Within B2GP-PLYP-D3(BJ)//ωB97X-D3(BJ), the loss of F⁻ from HfOF₂ on gas-phase electron attachment to leave neutral HfOF (remark: not checked against measurements) is found to have a thermochemical threshold energy at 0 K of 2.92 eV.
Within r2SCAN-D4//ωB97X-D3(BJ), the gas-phase dissociative electron attachment e⁻ + P(SiH3) → P⁻ + SiH3 (remark: not checked against measurements) is found to have a thermochemical threshold energy at 0 K of 1.85 eV.
Within r2SCAN-D4//ωB97X-D3(BJ), the dipolar dissociation (DD) channel e⁻ + GeOI₂ → O⁻ + [GeI₂]⁺ + e⁻ (gas phase) (remark: not checked against measurements) is found to have a thermochemical threshold energy at 0 K of 11.00 eV.
Within CCSD(T)//ωB97X-D3(BJ), the gas-phase dissociative electron attachment e⁻ + MePO3H2 → CH2P(O)(OH)2⁻ + H (parent molecule: methylphosphonic acid) (remark: not checked against measurements) is found to have a thermochemical threshold energy at 0 K of 2.54 eV.
Within ωB97M-V//ωB97X-D3(BJ), the gas-phase dissociative ionization e⁻ + GaCl(NEtMe) → Ga(NEtMe)⁺ + Cl + 2 e⁻ (remark: not checked against measurements) is found to have a thermochemical threshold energy at 0 K of 9.72 eV.
Within r2SCAN-D4//ωB97X-D3(BJ), the loss of O⁻ from InOI on gas-phase electron attachment to leave neutral InI (remark: not checked against measurements) is found to have a thermochemical threshold energy at 0 K of 1.04 eV.
Within CCSD(T)//ωB97X-D3(BJ), the gas-phase dissociative electron attachment e⁻ + SiHMeCl2 → SiMeCl2 + H⁻ (remark: not checked against measurements) is found to have a thermochemical threshold energy at 0 K of 3.23 eV.
Within r2SCAN-D4//ωB97X-D3(BJ), the gas-phase dissociative electron attachment e⁻ + AlH(NMe3) → AlH⁻ + NMe3 (remark: not checked against measurements) is found to have a thermochemical threshold energy at 0 K of 0.36 eV.
Within r2SCAN-D4//ωB97X-D3(BJ), electron-attachment-induced OH loss from gas-phase Ir(OH)₂ giving Ir(OH)⁻ (remark: not checked against measurements; a ground state's spin is unsure) is found to have a thermochemical threshold energy at 0 K of 2.81 eV.
the gas-phase ion-pair formation e⁻ + AsCl2(OtBu) → AsCl2⁻ + OtBu⁺ (rearranged) + e⁻ was studied in PBE0-D3(BJ)//ωB97X-D3(BJ) (remark: not checked against measurements; a ground state's spin is unsure), where its thermochemical threshold energy at 0 K equals 7.23 eV.
Within r2SCAN-D4//ωB97X-D3(BJ), the gas-phase dissociative ionization e⁻ + MoO2Cl(OMe) → MoO2Cl⁺ + OCH3 + 2 e⁻ (remark: not checked against measurements) is found to have a thermochemical threshold energy at 0 K of 13.40 eV.
Within PBE0-D3(BJ)//ωB97X-D3(BJ), the gas-phase dissociative ionization e⁻ + AuMe3(PMe3) → AuMe2(PMe3) + CH3⁺ + 2 e⁻ (remark: not checked against measurements) is found to have a thermochemical threshold energy at 0 K of 12.40 eV.
the dipolar dissociation (DD) channel e⁻ + FSO₃H → [OSFO₂]⁻ + H⁺ + e⁻ (gas phase) (parent molecule: fluorosulfonic acid) was studied in r2SCAN-D4//ωB97X-D3(BJ) (remark: not checked against measurements), where its thermochemical threshold energy at 0 K equals 13.06 eV.
Within ωB97M-V//ωB97X-D3(BJ), electron-attachment-induced NH₂ loss from gas-phase SiF₂(NH₂) giving SiF₂⁻ (remark: not checked against measurements) is found to have a thermochemical threshold energy at 0 K of 2.18 eV.
Within PBE0-D3(BJ)//ωB97X-D3(BJ), the gas-phase dissociative ionization e⁻ + TiMeF → TiMe⁺ + F + 2 e⁻ (remark: not checked against measurements) is found to have a thermochemical threshold energy at 0 K of 12.67 eV.
Within ωB97M-V//ωB97X-D3(BJ), the loss of Br⁻ from GeHBr₂ on gas-phase electron attachment to leave neutral GeHBr (remark: not checked against measurements) is found to have a thermochemical threshold energy at 0 K of -1.33 eV.
Within PBE0-D3(BJ)//ωB97X-D3(BJ), dissociative electron capture by Co(SiH₃)(CO) in the gas phase giving Co(CO) + SiH₃⁻ (remark: not checked against measurements) is found to have a thermochemical threshold energy at 0 K of 1.42 eV.
Within B2GP-PLYP-D3(BJ)//ωB97X-D3(BJ), the gas-phase dissociative ionization e⁻ + Ga(NHMe)3 → Ga(NHMe)2 + NHMe⁺ (rearranged) + 2 e⁻ (remark: not checked against measurements) is found to have a thermochemical threshold energy at 0 K of 9.47 eV.
Within CCSD(T)//ωB97X-D3(BJ), the gas-phase dissociative ionization e⁻ + GaCl(NMe3) → GaCl + NMe3⁺ + 2 e⁻ (remark: not checked against measurements) is found to have a thermochemical threshold energy at 0 K of 8.42 eV.
Within CCSD(T)//ωB97X-D3(BJ), the gas-phase ion-pair formation e⁻ + WF3Cl3 → WF2Cl3⁺ + F⁻ + e⁻ (remark: not checked against measurements; some of this molecule's thresholds have a large triples correction) is found to have a thermochemical threshold energy at 0 K of 9.39 eV.
the dissociative (e,2e) reaction of gas-phase ZrS₂ leading to neutral ZrS and the S⁺ ion was studied in CCSD(T)//ωB97X-D3(BJ) (remark: not checked against measurements; a ground state's spin is unsure), where its thermochemical threshold energy at 0 K equals 15.32 eV.
Within ωB97M-V//ωB97X-D3(BJ), the gas-phase dissociative ionization e⁻ + CoMe(CO) → CoMe + CO⁺ + 2 e⁻ (remark: not checked against measurements; the double hybrid and the other functionals disagree) is found to have a thermochemical threshold energy at 0 K of 15.41 eV.
Within B2GP-PLYP-D3(BJ)//ωB97X-D3(BJ), the gas-phase dissociative ionization e⁻ + SiF4(NMe3) → SiF3(NMe3) + F⁺ + 2 e⁻ (remark: not checked against measurements) is found to have a thermochemical threshold energy at 0 K of 24.10 eV.
the dissociative (e,2e) reaction of gas-phase MoCl₄(OH) leading to neutral MoCl₃(OH) and the Cl⁺ ion was studied in ωB97M-V//ωB97X-D3(BJ) (remark: not checked against measurements), where its thermochemical threshold energy at 0 K equals 15.06 eV.